First-principles data

O-vacancy defect in a-In-Ga-Zn-O of metal composition In:Ga:Zn = 3:1:1 (atomic), mean over sites, Fermi level at the conduction band minimum, against ½O2 / HSE06 (relaxed in HSE06) (remark: a learned potential made the glass; not checked against measurements; some of its traps are shallow in r2SCAN, and may ionise in a larger cell) / formation energy (charge 0) 3.29 eV
substitutional carbon defect (C_Si) near the SiO2-on-SiC interface (4H polytype, (1-100) plane), 1.1 Å into the 4H-SiC from interface 1, at a site bonded to 3 C + 1 O, Fermi level at the VBM of 4H-SiC, against graphite and Si / HISS (remark: one site in one model; includes a wider rearrangement of the stack; its rebonding leaves an atom further out short of a bond; not checked against measurements) / formation energy (charge +2) 4.57 eV
the reaction CO* → C* + O* on Rh(111) precovered with 9.9 CO per nm², 1.01 nm² cell / optB88-vdW//rev-vdW-DF2 (remark: not checked against measurements) / reaction energy (each species adsorbed separately) 1.71 eV
amorphous In-Ga-Zn oxide (In:Ga:Zn = 10:1:1), O atom (bonded to 3 In and 1 Zn; 2.86 Å from the defect) at an O vacancy holding one H (charge -1; as H on metal; the missing O was bonded to 3 In and 1 Zn; nearest metals In at 1.7 Å, In at 2.0 Å, In at 2.3 Å, In at 3.5 Å and In at 3.9 Å) / HSE06 on r2SCAN geometries (remark: such values missed their lab check; a learned potential made the glass; it may ionize in a larger cell; metals trap two of the electrons, and in HSE06 such forms are almost never as stable as charge +1) / quadrupole coupling C_Q of ¹⁷O 2.35 MHz
gaseous CuCl(CO), name: carbonylchlorocopper / ωB97M-V//ωB97X-D3(BJ) / Cl 3p share of the orbital emptied by vertical ionization 78 % / Cu 3d share of the orbital emptied by vertical ionization 18 % / root-mean-square radius of the orbital emptied by vertical ionization 1.5 Å
freestanding (011)-oriented HfO2 thin film 8 cation layers thick, cut from the ferroelectric orthorhombic Pca2_1 phase, polar axis [001], adsorbed species: NH2⁻ (positive face) and H⁺ (negative face), 1 each per 37 Å² / HSE06 on r2SCAN+rVV10 geometries (remark: this method missed its lab check; sensitive to the arrangement of H; the k-mesh can miss a band edge) / ionisation energy (from the bulk band edge, polarization's positive face) 7.97 eV / ionisation energy (from the bulk band edge, polarization's negative face) 6.85 eV
the reaction ScCp3(g) + 3 AlH3(N(CH3)3)(g) → Al3Sc(s) + 3 CpH(g) + 3 N(CH3)3(g) + 3 H2(g) / optB88-vdW//rev-vdW-DF2 (remark: this method missed its lab check, putting depositions too far uphill) / electronic reaction energy 2.15 eV / reaction free energy with each gas at 1 bar (200 °C) -1.06 eV / reaction free energy with each gas at 1 bar (300 °C) -1.71 eV / reaction free energy with each gas at 1 bar (400 °C) -2.36 eV
diffusion of the Si vacancy along the coincidence interface of Si-terminated CoSi2(111) with Si-terminated 3C-SiC(111), surface cell ratio 9:13, misorientation 13.9°, ε1 = 1.5% and ε2 = 1.5% in SiC / RPBE (remark: the same calculation in r2SCAN missed its lab check; an idealized interface) / migration barrier (along [-101]) 1.39 eV / migration barrier (along [1-21]) 1.39 eV / migration barrier in the easiest direction minus the bulk's -0.25 eV / migration barrier in the easiest direction minus the bulk's, plus the segregation energy -0.96 eV
zinc-blende GaP in F-43m, Tc on Ga's site, net spin 1 μB at charge +1 and 0 μB at charge 0 / HSE (remark: such energies were too low in their lab check) / vertical emission energy if radiative (electron capture at charge +1) 1.93 eV / vertical photoionization energy (electron release from charge 0) 2.11 eV / vertical emission energy if radiative (hole capture at charge 0) 0.15 eV / vertical photoionization energy (hole release from charge +1) 0.33 eV
β-trisilicon tetranitride, Ti(i), S = 1 center with charge 0, pseudo-C_i symmetry / r2SCAN on HSE06 geometries (remark: this charge is never the stable one) / net spin on all the N atoms 0.28 electrons / net spin on all the Si atoms 0.10 electrons / net spin on all the Ti atoms 1.62 electrons
wurtzite Al0.67Sc0.33N alloyed with Y at 4.17% of the cation sites, zero pressure, one Al30Sc16Y2N48 SQS / DFT-LDA (remark: the same calculation in r2SCAN+rVV10 missed its lab check) / optical permittivity perpendicular to c 5.51 / optical permittivity along c 5.79
Si–F bond-breaking reaction of SiH(SiH3)2–F, a cluster model for Si following halogen-based etching, with OH⁻(aq), 3 additional explicit H₂O, etchant at 1 mol L⁻¹, associative reaction path / B3LYP-D4/C-PCM (remark: this method missed its lab check; rough, as its top isn't a saddle) / Gibbs energy rise at 25 °C (between the two points that set ωB97M-V's barrier) 38.2 kJ/mol
the aqueous oxidation of the Ge-Ge bond of Ge(GeH3)3-GeH3 (a cluster model of germanium) by peracetic acid, 3 further explicit waters, etchant at 1 mol/L, one-step oxidation / PBE0-D3(BJ)/SMD//B3LYP-D4 (remark: this method missed its lab check; B3LYP-D4 and ωB97M-V disagree, so the saddle may be misplaced; ωB97M-V's barriers for Ge and SiGe are far above those from measured etch rates) / Gibbs energy barrier at 25 °C (largest rise from the reactants or any minimum reached first) 130.0 kJ/mol / log10 of the Eyring rate per bond in s⁻¹ (25 °C, 1 mol/L of etchant) -10.0
amorphous InGaZnO4 generated with a cooling rate of 3 K/ps, O atom (bonded to 1 In, 1 Ga and 2 Zn; 3.48 Å from the defect) at interstitial H (charge -1; as a hydroxyl; nearest metals Zn at 2.3 Å, Zn at 2.5 Å, In at 2.6 Å, In at 2.6 Å and Ga at 3.0 Å) / r²SCAN (remark: such values missed their lab check; a learned potential made the glass; it may ionize in a larger cell; metals trap two of the electrons, and in HSE06 such forms are almost never as stable as charge +1) / quadrupole coupling C_Q of ¹⁷O -4.19 MHz / field-gradient asymmetry η 0.36
hcp Ru(0001) / 4 atomic planes of fcc Ir(111) / hcp Ru(0001) junction, layers bottom-up, max. strain 0.4%, close-packed directions parallel / r²SCAN (remark: an idealized interface) / interlayer spacing (between the lower Ru and the Ir) 2.17 Å / shortest Ru-Ir distance (between the lower Ru and the Ir) 2.68 Å
rutile TiO2 with 1.7 substitutions per nm² (2 F for one O) on its originally clean (110) facet, A = 1.15 nm² per surface cell / r2SCAN+rVV10 (remark: a rebuilt layer, which a real surface needn't reach; from a provisional projection; sensitive to the slab's thickness) / mean ICOHP of the intact back bonds to O before the modification (surface Ti bonded to 1 F of the added atoms) -4.03 eV / mean ICOHP of the intact back bonds to O after the modification (surface Ti bonded to 1 F of the added atoms) -4.20 eV